Computed values

crystal  space group  case  functional  remark  result
gaseous SiH(NH2)3  -  name: triaminosilane  PBE0-D3(BJ)//ωB97X-D3(BJ)  not checked against measurements  vertical ionization energy 8.99 eV; adiabatic ionization energy 8.49 eV
amorphous HfO2 with 6.7 OH per nm²  -  reaction O-H* + Hf(MeCp)2Me(OMe) → O-Hf(MeCp)2Me* + MeOH (Hf(MeCp)2Me(OMe) = methoxo(methyl)bis(methylcyclopentadienyl)hafnium) at a full inhibitor layer of bis(dimethylamino)dimethylsilane (bound by SiMe2(NMe2)2 + H* → SiC4H12N* + C2H7N; 1.7 per nm²), 1.19 nm² cell  rev-vdW-DF2//r²SCAN+rVV10  not checked against measurements; a product has no bond to the surface, and might desorb; a surface atom is drawn up, over an unknown barrier; one patch of a glass that a learned potential made  reaction energy (from the separated reactants to the adsorbed products) 0.64 eV; reaction energy (from the separated reactants to the separated products) 1.53 eV
reaction Ru(EtCp)(dmpd)* → Ru(CH3C(CH)CHC(CH2)CH3)(EtCp)* + H* on Ru(0001) precovered with 1.3 dmpd per nm²  -  1.59 nm² cell, dmpd: 2,4-dimethylpentadienyl  harmonic transition-state theory on optB88-vdW//rev-vdW-DF2  the same calculation in rev-vdW-DF2 missed its lab check on clean surfaces' barriers; any barrier to entering the layer is left out; may be too fast, as any rise to the separated fragments isn't counted  log10 of the reaction probability per collision from the gas (300 °C, if the layer doesn't block it) -0.2
N occupying the oxygen site in underdense a-InGaZnO<sub>4</sub> (ρ = 5.24 g cm⁻³)  -  defect of charge 0, N–Ga, N–In and N–In bonds 1.88, 2.17 and 2.19 Å long, respectively  r2SCAN  a learned potential made the glass  Bader charge of that N -1.15 e
diffusion of the Al vacancy along the coincidence interface of NiAl(110) with Ta-terminated WC-type TaN(0001)  -  13:20 lattice match, 16.1° rotation, strains of 1.5% and -0.6% in TaN  RPBE  the same calculation in r2SCAN missed its lab check; an idealized interface; may depend on the cell's width  migration barrier (along [001]) 2.15 eV; migration barrier (along [1-10]) 2.15 eV; migration barrier in the easiest direction minus the bulk's 0.50 eV; migration barrier in the easiest direction minus the bulk's, plus the segregation energy -0.64 eV
the reaction Ir(CH2CHCHCH2)(Cp)* + O* → Ir(CH2CHCCH2)(Cp)* + OH* on Ir(211)  -  -  RPBE//rev-vdW-DF2  this method puts whole depositions too far uphill  reaction energy (each species adsorbed separately) -1.12 eV
CaF2-type CoSi<sub>2</sub>  -  diffusion of Co-site Re via Co vacancies, path: the lowest for long-range travel  r2SCAN  not checked against measurements  lowest principal value of the saddle's elastic dipole less the ground state's orientation average (positive if it expands the crystal) -0.4 eV; middle principal value of the saddle's elastic dipole less the ground state's orientation average (positive if it expands the crystal) 4.4 eV; highest principal value of the saddle's elastic dipole less the ground state's orientation average (positive if it expands the crystal) 11.0 eV
pristine (100) facet of Cu  -  ordered monolayer of the alkyne C6H10 (R-C≡CH → RCC* + ½ H2, R = butyl)  BEEF-vdW on rev-vdW-DF2 geometries  not checked against measurements; a small difference, which magnifies errors  reaction energy per added molecule (on going from 3.94 to 4.51 per nm², negative if favourable) -1.1 eV; reaction energy per added molecule (on going from 4.51 to 5.26 per nm², negative if favourable) -0.5 eV
isolated neutral P–I atom pair  -  spin treatment: unrestricted, state: lowest found  scalar-relativistic ωB97M-V  unlike r2SCAN's  net number of unpaired spins (0.35 Å apart) 0.00
single Cu atom on freestanding pristine monolayer ZrS<sub>2</sub> in the 1T phase  -  -  rev-vdW-DF2 on r²SCAN+rVV10 geometries  the same calculation in r2SCAN+rVV10 missed its lab check  binding energy (at its deepest site, against the free atom, positive if bound) 2.86 eV
the gas-phase insertion BBr3 + SiCl2 → BBr2SiBrCl2  -  -  transition-state theory with Eckart tunneling on PBE0-D3(BJ)//ωB97X-D3(BJ)  the same calculation in ωB97M-V missed its lab check on rates; overstated, as the saddle lies below the reactants; may be far slower at low pressure  log10 of the rate constant in cm³ molecule⁻¹ s⁻¹ (100 °C, high-pressure limit) -12.5; log10 of the rate constant in cm³ molecule⁻¹ s⁻¹ (200 °C, high-pressure limit) -12.9; log10 of the rate constant in cm³ molecule⁻¹ s⁻¹ (300 °C, high-pressure limit) -13.2; log10 of the rate constant in cm³ molecule⁻¹ s⁻¹ (400 °C, high-pressure limit) -13.4
isolated neutral Cu–Ir atom pair  -  head-on impact, CM-frame energies, lowest electronic state obtained  scalar-relativistic Hartree-Fock  not checked against measurements  distance of closest approach (at 300 eV) 0.871 Å; distance of closest approach (at 1000 eV) 0.656 Å; distance of closest approach (at 3000 eV) 0.4823 Å
clean (110) surface of molybdenum  -  bis(ethylbenzene)molybdenum adsorbed, supercell area of 1.12 nm²  r²SCAN+rVV10  crowded by its periodic images; the adsorbed molecule has a nearly broken bond  change in the cell's dipole moment on adsorption (positive if its positive end points outward) 1.06 e Å; change in work function on adsorption -1.78 eV; zero-point correction to the adsorption energy -0.32 eV; harmonic entropy of adsorption (250 °C, 1 bar) -231 J/(mol K)
ordered Hf<sub>0.5</sub>Zr<sub>0.5</sub>O<sub>2</sub>  No. 7  Si substituting for Hf, polar orthorhombic phase, Hf and Zr in alternate (001) planes, charge -1, spin 1/2, about C1 symmetry, nucleus: Si with 3 O at 1.67 to 1.70 Å, part of the defect and with the most spin  HSE06  the isotropic part lacks core polarization  isotropic ²⁹Si hyperfine coupling a -1706 MHz; axial ²⁹Si hyperfine coupling b (A∥ = a + 2b) -58.9 MHz
clean TiN(100) surface  -  reaction SiH3(NSi2H6) → SiH3* + NSi2H6*, supercell area of 1.16 nm²  rev-vdW-DF2//r²SCAN+rVV10  not checked against measurements; the product isn't quite the equation's  reaction energy (from the separated reactants to the adsorbed products) -1.51 eV
amorphous In-Ga-Zn oxide (In:Ga:Zn = 1:3:2)  -  O atom (neighbours Ga at 1.83 Å (which has 4 O), Ga at 1.87 Å (4 O), Zn at 2.02 Å (4 O); 1.45 Å from the defect) at an O vacancy (charge +1; the missing O was bonded to 2 Ga and 1 Zn; nearest metals Ga at 1.6 Å, Zn at 1.9 Å, Ga at 2.5 Å, Ga at 3.0 Å and In at 3.5 Å)  HSE06 on r²SCAN geometries  not checked against measurements; a learned potential made the glass; it may ionize in a larger cell; this form is never the stable one in HSE06  isotropic ¹⁷O hyperfine coupling -116 MHz; principal ¹⁷O hyperfine value (smallest in size) -108 MHz; principal ¹⁷O hyperfine value (middle in size) -108 MHz; principal ¹⁷O hyperfine value (largest in size) -132 MHz